First-principles data

compound; space group; functional; mean atomic volume [Å3/atom]
HgAg2GeSe4; I-42m; HSE06+D3; 25.4